According to r2SCAN+rVV10, the band of the rock of CH3 bonded to Si (mixed with the antisymmetric Si-C stretch of CH3 bonded to Si; the 2nd highest in wavenumber of 3 such; 2 modes per cell) at the reacting site before the step O-SiMe3* + BCl3 → O-BCl2* + SiMe3Cl (earlier: SiMe3(NMe2) binds at O-H and loses NMe2 as HNMe2) on hydroxylated (101) face of α-cristobalite SiO2 with 4.9 OH nm⁻² present as single silanols (computational cell 1.6 nm² in area) (remark: not checked against measurements) has an out-of-plane IR intensity per cell of 0.3 km/mol.
According to HSE06 (relaxed in HSE06) + transition-state theory with r2SCAN prefactors, a-In-Al-Zn-O (In:Al:Zn = 3:1:2) containing an H_i defect (remark: a learned potential made the glass; the activation energy is too high, to judge by measurements on In-Ga-Zn oxides) has a standard deviation over samples of the activation energy of the defect's diffusivity at charge +1, 100 to 400 °C of 0.16 eV.